Simulation summary

ωB97X-D3(BJ) run on gaseous La(OMe)⁺, doublet, cation of: methoxolanthanum finished: La-O internuclear distance = 2.058 Å
rev-vdW-DF2 run on COOH on CO-precovered Rh(111) (6.0 CO/nm²), supercell area of 1.01 nm² finished: shortest O–Rh bond length between adsorbate and surface = 2.12 Å, shortest C–Rh bond length between adsorbate and surface = 2.00 Å, longest O-C bond length in the adsorbate = 1.31 Å, d_O–H of the adsorbed species = 0.99 Å
optB88-vdW//rev-vdW-DF2 run on the reaction Rh(Cp)* → Rh* + (Cp)* on Al/Rh-terminated RhAl(110) (remark: the same calculation in rev-vdW-DF2 missed its lab check; a much lower path may exist; DFT didn't follow the whole path) finished: intrinsic activation energy of the surface step, from the adsorbed reactant = 1.84 eV
r²SCAN+rVV10 on rev-vdW-DF2 geometries run on clean Co(0001) single-crystal surface, ordered monolayer of the phosphonic acid C11H25O3P (R-PO(OH)2 → RPO3H* + ½ H2, R = undecyl) (remark: this kind of calculation missed its lab check) finished: surface density that minimises the energy per adsorbed molecule (3.17, 3.81 and 4.76 compared) = 3.81 molecules/nm²
harmonic transition-state theory on RPBE//rev-vdW-DF2 run on surface decomposition of SiBr2Cl2* to SiBrCl2* + Br* on the Si termination of tetragonal-phase WSi2(112) finished: log10 kb (s⁻¹ per site, unit coverages) at 300 °C = -6.4, log10 of the reactive sticking coefficient at 300 °C = -12.2
optB88-vdW//rev-vdW-DF2 run on SiCl3 adsorbed on Si-terminated tetragonal MoSi2(112) precovered with 3.2 CH per nm², supercell area of 1.24 nm² (remark: the same calculation in rev-vdW-DF2 missed its lab check on clean surfaces) finished: E_form (ref. HCl(g), SiH4(g), H2(g)) = -3.91 eV
r²SCAN-D4//ωB97X-D3(BJ) run on H-atom loss on electron ionization of gaseous SnH3(NH2) (products: SnH2(NH2)⁺ + H + 2 e⁻) (remark: not checked against measurements) finished: thermochemical onset at 0 K = 9.97 eV
transition-state theory on optB88-vdW//r²SCAN+rVV10 run on clean (110) facet of W, reaction WCl5 → WCl4* + Cl* at a full inhibitor layer of (dimethylamino)trimethylsilane (bound by SiMe3(NMe2) → SiC5H14N* + ½ H2; 2.0 per nm²), less one molecule per cell,, cell footprint 1.48 nm², gas pressure set to 10 Pa (remark: not checked against measurements; from a constrained structure, not a true saddle; other bonds change too; with estimated vibrations) finished: base-10 logarithm of the reverse rate coefficient in s⁻¹ at 400 °C = 7.8